Computed values

- a free-standing (001) film of 2 cation layers cut from polar orthorhombic (Pca21) Hf0.5Zr0.5O2, polar axis c, Hf and Zr in alternate planes, with 1 × (OH⁻ added on the positive face and H⁺ added on the negative face) per 26 Å² cell: HSE06 on r²SCAN+rVV10 geometries (remark: not checked against measurements; it may have no barrier to the lower form; sensitive to the arrangement of H; only metastable) E_vac at the face with positive polarisation charge referenced to E_vac at the face with negative polarisation charge 0.37 eV
- a free-standing (111) film of 5 cation layers cut from polar orthorhombic (Pca21) HfO2, polar axis c, 1×2 cell, with 3 × (OH⁻ added on the positive face and H⁺ added on the negative face) per 90 Å² cell: r²SCAN+rVV10 (remark: not checked against measurements; sensitive to the arrangement of H) E_vac at the face with positive polarisation charge referenced to E_vac at the face with negative polarisation charge 0.84 eV, change in ionization potential relative to the bare film (from the bulk VBM, averaged over both surfaces) -1.18 eV
- a free-standing (101) film of 8 cation layers cut from polar orthorhombic (Pca21) ZrO2, polar axis c, with 3 × (O replaced by NH) on each face per 37 Å² cell, faces named by its polarization as cut: LDA on r²SCAN+rVV10 geometries (remark: not checked against measurements; the film left that phase as it relaxed, and what it became depends on the search; sensitive to the arrangement of H) E_vac at the face with positive polarisation charge referenced to E_vac at the face with negative polarisation charge 0.00 eV